First-principles data

An O atom (bonded to 3 In; 3.80 Å from the defect) at an O vacancy (charge 0; the missing O was bonded to 4 In; nearest metals In at 1.8 Å, In at 2.0 Å, In at 2.4 Å, In at 2.7 Å and In at 3.6 Å) in non-crystalline In–Ga–Zn oxide with [In]:[Ga]:[Zn] = 4:1:1 was studied in HSE06 on r2SCAN geometries (remark: such values missed their lab check; a learned potential made the glass; it may ionize in a larger cell), where its quadrupole coupling C_Q of ¹⁷O equals 6.07 MHz.

Within HSE06 on r2SCAN geometries, an O atom (bonded to 3 Ga and 1 Zn; 3.04 Å from the defect) at interstitial H (charge +1; as a hydroxyl; nearest metals Ga at 2.4 Å, Ga at 2.4 Å, Zn at 2.6 Å, Zn at 2.7 Å and In at 2.8 Å) in non-crystalline In–Ga–Zn oxide with [In]:[Ga]:[Zn] = 1:2:1 (remark: such values missed their lab check; a learned potential made the glass) is found to have a quadrupole coupling C_Q of ¹⁷O of 3.60 MHz.